DFT results

* non-crystalline SiO₂ carrying 4.1 fluorine atoms per nm² of surface, O atom (in C2H4O; bonded to C, and to Si of the surface) of reacted MeCHO (inserted into a surface Si-O bond), areal coverage of 0.69 per square nanometer: HSE06 ΔSCF on r²SCAN+rVV10 geometries (remark: not checked against measurements; one small patch, and a learned potential made the glass; the surface is metastable, as it has a lower form; other products may be lower) core-level O 1s binding-energy shift (relative to O bonded to C in gaseous MeCHO) 0.01 eV
* Si(001)/SiO₂/HfO₂ structure with aluminum incorporated in the gate dielectric, O atom (bonded to 2 Si at 1.59 to 1.66 Å with an angle of 150°; 3.3 Å from the defect's centre; 1.0 Å into the amorphous SiO2 from the Si/SiO2 interface at the channel's upper face) at a Si dangling bond (backed by three Si) (charge -1; 0.3 Å into the Si from the Si/SiO2 interface at the channel's upper face) in a stack: HSE06 ΔSCF (remark: atoms' shifts narrowly missed their lab check; one small model of the interface) core-level O 1s binding-energy shift (relative to the mean line inside the amorphous SiO2 on the channel's upper face without the defect) -1.21 eV
* amorphous InGaZnO4 of low density (5.53 g/cm³), O atom (neighbours Zn at 1.91 Å (which has 4 O), Ga at 1.92 Å (5 O), Zn at 2.00 Å (4 O), Ga at 2.09 Å (4 O); 2.44 Å from the defect) at interstitial H (charge -1; as H on metal; nearest metals Ga at 1.6 Å, Zn at 2.0 Å, Ga at 2.6 Å, Zn at 3.1 Å and In at 3.2 Å): r²SCAN ΔSCF (remark: not checked against measurements; a learned potential made the glass; usually not the lowest form at this charge; without the cell's charged background, about 0.2 eV higher per unit of positive charge) core-level O 1s binding-energy shift (relative to its element's mean in the defect-free film) -0.30 eV
* HfZrO4 in Pc, C on O's site next to interstitial H, polar orthorhombic phase, Hf and Zr in alternate (001) planes, charge +3, on the O site with 2 Zr at 2.04 to 2.16 Å and 1 Hf at 2.13 Å, atom: O with 1 C at 1.45 Å, 2 Zr at 2.20 to 2.28 Å and 1 Hf at 2.36 Å, 1.4 Å from the defect: r²SCAN ΔSCF (remark: such values missed their lab check) core-level O 1s binding-energy shift (relative to the same site in the perfect crystal) 2.69 eV, core-level O 1s binding-energy shift (relative to the mean over O's sites in the perfect crystal) 2.47 eV, initial-state part of the O 1s shift (relative to the same site in the perfect crystal) 2.37 eV, final-state (screening) part of the O 1s shift (relative to the same site in the perfect crystal) 0.32 eV
* HfO₂ on SiO₂ (both amorphous), O atom (bonded to 1 H at 0.96 Å, 1 Si at 1.71 Å and 1 Hf at 2.24 Å; bonded to the added H; 1.8 Å into the amorphous SiO2 from the interface) at interstitial H (charge +1; 2.3 Å into the amorphous SiO2 from the interface) in a stack: HSE06 ΔSCF (remark: atoms' shifts narrowly missed their lab check; one small model of the interface; includes a wider rearrangement of the stack; atoms move off their sites; includes this model's interface dipole) core-level O 1s binding-energy shift (relative to the mean line inside the amorphous HfO2 without the defect) 3.59 eV
* amorphous Ga-Zn-O with Ga:Zn = 5:1, O atom (neighbours Ga at 1.85 Å (which has 4 O), Ga at 1.96 Å (4 O), Zn at 2.01 Å (4 O), Ga at 2.25 Å (5 O); 3.12 Å from the defect) at an O vacancy (charge +2; the missing O was bonded to 1 Ga and 2 Zn; nearest metals Ga at 2.3 Å, Zn at 2.9 Å, Ga at 2.9 Å, Zn at 2.9 Å and Ga at 3.3 Å): HSE06 ΔSCF on r²SCAN geometries (remark: not checked against measurements; a learned potential made the glass; without the cell's charged background, about 0.2 eV higher per unit of positive charge) core-level O 1s binding-energy shift (relative to its element's mean in the defect-free film) 0.79 eV
* amorphous In-Ga-Zn oxide (In:Ga:Zn = 1:3:2), O atom (neighbours Zn at 1.87 Å (which has 4 O), Zn at 1.97 Å (4 O), In at 2.03 Å (5 O); 3.18 Å from the defect) at an O vacancy (charge +2; the missing O was bonded to 2 In and 2 Zn; nearest metals In at 2.0 Å, In at 2.2 Å, Zn at 2.7 Å, Zn at 3.2 Å and Zn at 3.7 Å): r²SCAN ΔSCF (remark: not checked against measurements; a learned potential made the glass; without the cell's charged background, about 0.2 eV higher per unit of positive charge) core-level O 1s binding-energy shift (relative to its element's mean in the defect-free film) -0.66 eV
* baddeleyite (zirconia), platinum substitutional on zirconium, charge -2, atom: O with 3 Zr at 2.04 to 2.16 Å, 3.1 Å from the defect: PBEsol ΔSCF on r²SCAN geometries (remark: such values missed their lab check) core-level O 1s binding-energy shift (relative to the same site in the perfect crystal) -1.05 eV, core-level O 1s binding-energy shift (relative to the mean over O's sites in the perfect crystal) -0.83 eV
* SiO₂ on (11̄00)-oriented SiC (4H polytype), O atom (bonded to 2 Si at 1.63 to 1.65 Å with an angle of 124°; 0.3 Å into the amorphous SiO2 from the interface) in a stack: PBEsol ΔSCF on HSE06 geometries (remark: atoms' shifts narrowly missed their lab check; one small model of the interface) core-level O 1s binding-energy shift (relative to the mean line inside the amorphous SiO2) -0.67 eV, initial-state part of the O 1s shift (relative to the mean line inside the amorphous SiO2) 0.04 eV, final-state (screening) part of the O 1s shift (relative to the mean line inside the amorphous SiO2) -0.71 eV
* HfO₂/GaAs(001) stack (Ga-terminated substrate), O atom (bonded to 1 Ga at 1.77 Å and 1 Hf at 1.93 Å with an angle of 137°; 1.0 Å into the amorphous HfO2 from the interface) in a stack: HSE06 ΔSCF (remark: atoms' shifts narrowly missed their lab check; one small model of the interface) core-level O 1s binding-energy shift (relative to the mean line inside the amorphous HfO2) -0.82 eV
* monoclinic ZrO₂(001) film on an amorphous SiO₂ substrate, O atom (bonded to 1 Si at 1.62 Å and 2 Zr at 2.20 to 2.28 Å; at the interface) in a stack: r²SCAN ΔSCF on HSE06 geometries (remark: atoms' shifts narrowly missed their lab check; one small model of the interface) core-level O 1s binding-energy shift (relative to the mean line inside the monoclinic ZrO2) 0.81 eV
* amorphous In-Ga-Zn oxide (In:Ga:Zn = 3:1:1), O atom (neighbours Ga at 1.92 Å (which has 4 O), Zn at 1.99 Å (4 O), In at 2.15 Å (5 O), In at 2.48 Å (6 O); 2.55 Å from the defect) at an O vacancy (charge 0; the missing O was bonded to 2 In, 1 Ga and 1 Zn; nearest metals In at 1.4 Å, Ga at 1.7 Å, Zn at 2.5 Å, In at 2.5 Å and In at 3.7 Å): LAK ΔSCF on r²SCAN geometries (remark: not checked against measurements; a learned potential made the glass) core-level O 1s binding-energy shift (relative to its element's mean in the defect-free film) 0.27 eV
* clean C54-TiSi₂(001) slab, O atom (bonded to C, and to Ti of the surface) of intact adsorbed acetylacetone (enol), areal coverage of 0.64 per square nanometer: r²SCAN ΔSCF on r²SCAN+rVV10 geometries (remark: not checked against measurements; the thin slab distorts; the surface is metastable, as it has a lower form) core-level O 1s binding-energy shift (relative to O bonded to C in gaseous Hacac, after adding the adsorbate-free surface's work function) -2.00 eV, initial-state part of the O 1s shift (relative to O bonded to C in gaseous Hacac, after adding the adsorbate-free surface's work function) 0.59 eV, final-state (screening) part of the O 1s shift (relative to O bonded to C in gaseous Hacac, after adding the adsorbate-free surface's work function) -2.59 eV
* amorphous In-Ga-Zn oxide (In:Ga:Zn = 4:2:3), O atom (of a hydroxyl; neighbours Zn at 2.01 Å (which has 4 O), Zn at 2.26 Å (5 O), In at 2.32 Å (6 O); H at 0.970 Å; 0.97 Å from the defect) at interstitial H (charge -1; as a hydroxyl; nearest metals Zn at 2.3 Å, Zn at 2.5 Å, Zn at 2.7 Å, In at 2.7 Å and In at 2.8 Å): r²SCAN ΔSCF (remark: a learned potential made the glass; it may ionize in a larger cell; metals trap two of the electrons, and in HSE06 such forms are almost never as stable as charge +1; without the cell's charged background, about 0.2 eV higher per unit of positive charge) core-level O 1s binding-energy shift (relative to its element's mean in the defect-free film) 1.62 eV
* amorphous In₂O₃, O atom (of a hydroxyl; neighbours In at 2.23 Å (which has 6 O), In at 2.28 Å (6 O), In at 2.29 Å (6 O); H at 0.986 Å; 0.99 Å from the defect) at interstitial H (charge +1; as a hydroxyl; nearest metals In at 2.9 Å, In at 2.9 Å, In at 2.9 Å, In at 3.1 Å and In at 3.1 Å): HSE06 ΔSCF on r²SCAN geometries (remark: a learned potential made the glass; without the cell's charged background, about 0.2 eV higher per unit of positive charge) core-level O 1s binding-energy shift (relative to its element's mean in the defect-free film) 1.89 eV
* clean W(110), O atom (in C5MoO5; bonded to C, and to W of the surface) of the adsorbed product of the step Mo(CO)6 → Mo(CO)5* + CO*, areal coverage of 0.88 per square nanometer: RPBE ΔSCF on r²SCAN+rVV10 geometries (remark: not checked against measurements; the product may have lower forms) core-level O 1s binding-energy shift (relative to O bonded to C in gaseous hexacarbonylmolybdenum, after adding the adsorbate-free surface's work function) -4.13 eV
* SiO₂ on polar GaN surfaces, O atom (bonded to 2 Si at 1.63 Å with an angle of 130°; 5.0 Å from the defect's centre; 4.4 Å into the amorphous SiO2 from the interface at the Ga face (0001) of GaN) at an O vacancy (charge 0; 3.6 Å into the amorphous SiO2 from the interface at the Ga face (0001) of GaN) in a stack: HSE06 ΔSCF (remark: atoms' shifts narrowly missed their lab check; one small model of the interface) core-level O 1s binding-energy shift (relative to the mean line inside the amorphous SiO2 without the defect) -0.21 eV
* amorphous InGaZnO_x (In/Ga/Zn molar ratio 2/2/1), O atom (neighbours Ga at 1.81 Å (which has 4 O), Ga at 1.84 Å (4 O), In at 2.20 Å (6 O); 2.38 Å from the defect) at interstitial H (charge -1; as H on metal; nearest metals In at 1.7 Å, Ga at 2.5 Å, Ga at 2.6 Å, Ga at 3.3 Å and Ga at 3.3 Å): LAK ΔSCF on r²SCAN geometries (remark: not checked against measurements; a learned potential made the glass; the structure isn't a minimum in HSE06; usually not the lowest form at this charge; without the cell's charged background, about 0.2 eV higher per unit of positive charge) core-level O 1s binding-energy shift (relative to its element's mean in the defect-free film) -0.03 eV
* amorphous Al2O3 on amorphous SiO2, O atom (bonded to 2 Si at 1.61 to 1.62 Å with an angle of 150°; 2.3 Å from the defect's centre; 6.5 Å into the amorphous SiO2 from the interface) at an O vacancy (charge +1; spin moment 1 μB; 5.9 Å into the amorphous SiO2 from the interface) in a stack: PBEsol ΔSCF on HSE06 geometries (remark: atoms' shifts narrowly missed their lab check; one small model of the interface; the mean of any spin-split line) core-level O 1s binding-energy shift (relative to the same atom without the defect) 0.70 eV
* rhombohedral lanthanum aluminate in R3̄c, germanium substitutional on aluminum, charge +1, atom: O with 1 Ge at 1.89 Å, 1 Al at 1.94 Å and 4 La at 2.55 to 2.90 Å, 1.9 Å from the defect: PBEsol ΔSCF on r²SCAN geometries (remark: such values missed their lab check) core-level O 1s binding-energy shift (relative to the perfect crystal) 0.48 eV
* Ru(0001) surface with a 1/4 ML p(2×2) oxygen adlayer in hcp hollow sites, O atom (bonded to S, and to Ru of the surface) of intact adsorbed MeSO3H, areal coverage of 0.99 per square nanometer: PBEsol ΔSCF on r²SCAN+rVV10 geometries (remark: not checked against measurements; at best metastable, as a reacted form is lower) core-level O 1s binding-energy shift (relative to O bonded to S in gaseous MeSO3H, after adding the adsorbate-free surface's work function) -1.14 eV
* amorphous HfO2 on amorphous Al2O3, O atom (bonded to 4 Hf at 2.06 to 2.37 Å; 4.2 Å into the amorphous HfO2 from the interface) in a stack: PBEsol ΔSCF on HSE06 geometries (remark: atoms' shifts narrowly missed their lab check; one small model of the interface) core-level O 1s binding-energy shift (relative to the mean line inside the amorphous HfO2) 0.42 eV, initial-state part of the O 1s shift (relative to the mean line inside the amorphous HfO2) 0.37 eV, final-state (screening) part of the O 1s shift (relative to the mean line inside the amorphous HfO2) 0.05 eV
* hexagonal lanthanum oxide in P3̄m1, hydrogen interstitial, charge +1, atom: O with 1 H at 0.98 Å and 6 La at 2.72 to 3.00 Å, 1.0 Å from the defect: r²SCAN ΔSCF (remark: such values missed their lab check) core-level O 1s binding-energy shift (relative to the same site in the perfect crystal) 2.95 eV, core-level O 1s binding-energy shift (relative to the mean over O's sites in the perfect crystal) 2.69 eV, initial-state part of the O 1s shift (relative to the same site in the perfect crystal) 1.93 eV, final-state (screening) part of the O 1s shift (relative to the same site in the perfect crystal) 1.02 eV
* amorphous In-Zn oxide (In:Zn = 1:1), O atom (neighbours Zn at 2.06 Å (which has 4 O), Zn at 2.07 Å (5 O), In at 2.07 Å (5 O), In at 2.19 Å (5 O); 2.52 Å from the defect) at an O vacancy (charge +2; the missing O was bonded to 3 In and 1 Zn; nearest metals Zn at 2.1 Å, In at 2.4 Å, In at 2.6 Å, In at 2.7 Å and Zn at 2.8 Å): r²SCAN ΔSCF (remark: not checked against measurements; a learned potential made the glass; without the cell's charged background, about 0.2 eV higher per unit of positive charge) core-level O 1s binding-energy shift (relative to its element's mean in the defect-free film) 0.33 eV
* amorphous InGaZnO_x (In/Ga/Zn molar ratio 1/1/2), O atom (neighbours Zn at 1.95 Å (which has 4 O), Zn at 2.00 Å (4 O), Zn at 2.04 Å (4 O), Zn at 2.07 Å (4 O)), quenched structure 6, no defects: HSE06 ΔSCF on r²SCAN geometries (remark: not checked against measurements; a learned potential made the glass) core-level O 1s binding-energy shift (relative to its element's mean in the defect-free film) 0.21 eV
* amorphous In-Ga-Zn oxide (In:Ga:Zn = 1:2:1), O atom (of a hydroxyl; neighbours Zn at 1.94 Å (which has 4 O), Ga at 1.96 Å (5 O), Zn at 2.23 Å (5 O); H at 0.978 Å; 0.98 Å from the defect) at interstitial H (charge +1; as a hydroxyl; nearest metals Ga at 2.3 Å, Zn at 2.4 Å, Ga at 2.5 Å, Zn at 2.7 Å and Ga at 2.9 Å): LAK ΔSCF on r²SCAN geometries (remark: a learned potential made the glass; without the cell's charged background, about 0.2 eV higher per unit of positive charge) core-level O 1s binding-energy shift (relative to its element's mean in the defect-free film) 2.06 eV
* clean Rh(111), O atom (bonded to 2 H, and to Rh of the surface) of intact adsorbed H2O, areal coverage of 1.01 per square nanometer: RPBE ΔSCF on r²SCAN+rVV10 geometries (remark: not checked against measurements) core-level O 1s binding-energy shift (relative to O bonded to 2 H in gaseous H2O, after adding the adsorbate-free surface's work function) -1.86 eV
* GeO2 on Ge(001) (model 2), O atom (bonded to 2 Ge at 1.74 Å with an angle of 118°; 4.6 Å into the amorphous GeO2 from the interface) in a stack: PBEsol ΔSCF on HSE06 geometries (remark: atoms' shifts narrowly missed their lab check; one small model of the interface) core-level O 1s binding-energy shift (relative to the mean line inside the amorphous GeO2) -0.01 eV, initial-state part of the O 1s shift (relative to the mean line inside the amorphous GeO2) -0.02 eV, final-state (screening) part of the O 1s shift (relative to the mean line inside the amorphous GeO2) 0.01 eV
* GaN(0001) with an overlayer of Al₂O₃, O atom (bonded to 3 Al at 1.81 to 1.85 Å; 2.6 Å from the defect's centre; 5.0 Å into the amorphous Al2O3 from the interface at the Ga face (0001) of GaN) at an O vacancy (charge +2; 3.6 Å into the amorphous Al2O3 from the interface at the Ga face (0001) of GaN) in a stack: HSE06 ΔSCF (remark: atoms' shifts narrowly missed their lab check; one small model of the interface; the glass has partly ordered; includes a wider rearrangement of the stack) core-level O 1s binding-energy shift (relative to the same atom without the defect) 1.42 eV
* non-crystalline Al₂O₃ carrying 7.2 fluorine atoms per nm² of surface, O atom (bonded to H and C, and to Al of the surface) of intact adsorbed EtOH, areal coverage of 0.90 per square nanometer: PBEsol ΔSCF on r²SCAN+rVV10 geometries (remark: not checked against measurements; one small patch, and a learned potential made the glass; the surface is metastable, as it has a lower form) core-level O 1s binding-energy shift (relative to O bonded to H and C in gaseous EtOH) 2.21 eV
* amorphous In-Ga-O with In:Ga = 1:2, O atom (neighbours Ga at 1.80 Å (which has 4 O), Ga at 1.87 Å (5 O), In at 2.19 Å (6 O); 2.49 Å from the defect) at an O vacancy (charge +2; the missing O was bonded to 2 In and 2 Ga; nearest metals In at 2.1 Å, Ga at 2.4 Å, Ga at 2.5 Å, In at 2.5 Å and Ga at 3.6 Å): LAK ΔSCF on r²SCAN geometries (remark: not checked against measurements; a learned potential made the glass; without the cell's charged background, about 0.2 eV higher per unit of positive charge) core-level O 1s binding-energy shift (relative to its element's mean in the defect-free film) 0.25 eV
* amorphous In-Ga-O with In:Ga = 3:1, O atom (of a hydroxyl; neighbours Ga at 1.92 Å (which has 5 O), In at 2.14 Å (6 O), In at 2.25 Å (6 O); H at 1.021 Å; 1.02 Å from the defect) at interstitial H (charge +1; as a hydroxyl; nearest metals Ga at 2.4 Å, In at 2.5 Å, Ga at 2.5 Å, In at 2.5 Å and In at 2.6 Å): r²SCAN ΔSCF (remark: a learned potential made the glass; the structure isn't a minimum in HSE06; without the cell's charged background, about 0.2 eV higher per unit of positive charge) core-level O 1s binding-energy shift (relative to its element's mean in the defect-free film) 1.33 eV